First-principles data

- alpha-quartz silica in P3$_2$21, zirconium-nitrogen pair (Zr$_{\mathrm{Si}}$–N$_{\mathrm{O}}$), charge +2, spin 1/2, about C1 symmetry, nucleus: Si with 3 O at 1.58 to 1.69 Å and 1 N at 1.79 Å, 1.79 Å from the atom with the most spin: HSE06 hybrid DFT net unpaired spin inside the atomic Voronoi polyhedron 0.011 electrons, s-projected spin magnetization within the atom's PAW sphere -0.002 electrons, spin-up minus spin-down p occupation in the atom's PAW sphere -0.003 electrons, d-projected spin magnetization within the atom's PAW sphere 0.005 electrons
- GaAlAs$_2$ in the P-4m2 structure with 6.25% substitution of Ga by Mg (6.8×10²⁰ cm⁻³), ordered alloy, periodic array of neutral dopants, at the undoped r2SCAN lattice, no spin-orbit coupling: HSE06 on r²SCAN geometries (remark: this method missed its lab check) Moss–Burstein shift from rigid-band doping of the pure host to the same hole concentration 0.254 eV, Drude effective mass for an equal density of holes in the rigid bands of the undoped host 0.470 m_0, bare plasma energy for the same number of holes in the rigid bands of the undoped host 1.42 eV
- zinc oxide, platinum-on-zinc substitution, net spin 0 μB at charge 0 and 1 μB at charge -1, in a metastable form at charge 0: HISS (remark: such values missed their lab check) emission linewidth at 0 K for hole capture by the -1 charge state 0.41 eV
- scission of the Si-N bond of Si(NH$_2$)$_2$(OH)-NHSiH$_3$ (a Si3N4 model cluster) by OH⁻ in aqueous solution, 4 further explicit waters, etchant at 1 mol/L, associative path: ωB97M-V/C-PCM//B3LYP-D4 (remark: this method missed its lab check) Gibbs free energy of the reactant complex relative to the separated reactants at 25 °C 3.7 kJ mol⁻¹, relative Gibbs energy of TS1 (Si-O formation, 25 °C, separated reactants taken as zero) 59.6 kJ mol⁻¹, free energy of intermediate 1 (adduct) at 25 °C with respect to the separated reactants 23.0 kJ mol⁻¹, ΔG‡(TS2, H transfer) measured from the separated reactants at 25 °C 41.2 kJ mol⁻¹, G(INT2, adduct) − G(separated reactants) at 25 °C 9.3 kJ mol⁻¹, G$_{rel}$ of the 3rd intermediate (adduct, T = 25 °C, zero at isolated reactants) 53.4 kJ mol⁻¹
- Ta at the Σ5 (001) twist grain boundary in fcc Cu, one solute atom per 0.64 nm²: r2SCAN meta-GGA (remark: this method missed its lab check) segregation energy at the preferred site with respect to the substitutional position in bulk Cu (negative = exothermic) -0.49 eV
- anatase TiO2 in I41/amd, Al on Ti's site next to interstitial H, charge +1, spin 1/2, about Cs symmetry, nucleus: O with 1 Al at 1.92 Å and 2 Ti at 1.92 to 1.97 Å, 2.63 Å from the atom with the most spin, mean of 2 alike: r²SCAN on HSE06 geometries (remark: a lower, rearranged state exists; in a test radical the isotropic part was over 25% off the all-electron value) ¹⁷O isotropic hyperfine coupling constant -12.9 MHz, anisotropic ¹⁷O hyperfine coupling constant b (A∥ = a + 2b) -8.53 MHz
- m-zirconia, fluorine-niobium pair (F$_{\mathrm{i}}$–Nb$_{\mathrm{Zr}}$), charge -1, spin 1/2, about C1 symmetry, nucleus: Zr with 7 O at 2.05 to 2.30 Å, 3.38 Å from the atom with the most spin: r²SCAN on HSE06 geometries (remark: hardly checked against measurements for such a metal; the isotropic part is numerically unsure by about 3 MHz; the isotropic part lacks core polarization; in a test radical the isotropic part was over 25% off the all-electron value) ⁹¹Zr Fermi contact term A$_{iso}$ -3.84 MHz
- zinc-blende SiGe in F-43m, Co on Si's site, an ordered alloy, charge -1, spin 1, about Cs symmetry, nucleus: Si with 4 Ge at 2.39 to 2.41 Å, 3.93 Å from the atom with the most spin, mean of 4 alike: r²SCAN on HSE06 geometries net unpaired spin inside the atomic Voronoi polyhedron 0.022 electrons